First-principles data

hybrid DFT (HSE06) gives defect complex of an oxygen vacancy and an added sulfur atom near the a-Al2O3/a-InGaZn4O7 heterointerface (0.1 Å into the amorphous Al2O3 from interface 1) (remark: one site in one model; a nearby site is lower; a lower state of another sort isn't counted; a lower structure may be missing; the defect moves or rebonds away from this site; its depth differs with its charge; not checked against measurements) a binding energy (positive if bound) relative to a free S atom (Fermi level at the VBM of amorphous InGaZn4O7) of 6.09 eV.

hybrid DFT (HSE06) predicts that defect complex of an oxygen vacancy and an added sulfur atom near the a-HfO2/a-In2O3 heterointerface (0.0 Å into the amorphous HfO2 from interface 1) (remark: one site in one model; a lower state of another sort isn't counted; a lower structure may be missing; not checked against measurements) has a binding energy (positive if bound) relative to a free S atom (charge +2 before and after) of 1.82 eV and a binding energy (positive if bound) relative to a free S atom (Fermi level at the CBM of amorphous In2O3) of 2.43 eV.

DFT (r2SCAN) gives defect complex of an oxygen vacancy and an added sulfur atom near the a-La2O3/a-SiO2 heterointerface (1.8 Å into the amorphous La2O3 from interface 1) (remark: one site in one model; a lower electronic state wasn't relaxed; the defect moves or rebonds away from this site; includes a wider rearrangement of the stack; its depth differs with its charge; not checked against measurements) a binding energy (positive if bound) relative to a free S atom (charge 0 before and after) of 8.16 eV and a binding energy (positive if bound) relative to a free S atom (Fermi level at the CBM of amorphous La2O3) of 8.16 eV.